Simulation summary

At the r²SCAN + SOC level, CuAuAl2Te4 (space group No. 82) shows a σaa/τ at zero doping and T = 600 K of 3.9e-05 ×10¹⁸ per Ω m s, a σaa/τ at zero doping and T = 900 K of 0.0033 ×10¹⁸ per Ω m s, an intrinsic electrical conductivity in the c direction divided by the relaxation time at 600 K of 3.7e-05 ×10¹⁸ per Ω m s and an intrinsic electrical conductivity in the c direction divided by the relaxation time at 900 K of 0.0032 ×10¹⁸ per Ω m s.

According to HSE06 + SOC, half-Heusler HfPdSn has an undoped electrical conductivity over relaxation time at 300 K of 8.8e-05 ×10¹⁸ per Ω m s, an undoped electrical conductivity over relaxation time at 600 K of 0.057 ×10¹⁸ per Ω m s and an undoped electrical conductivity over relaxation time at 900 K of 0.62 ×10¹⁸ per Ω m s.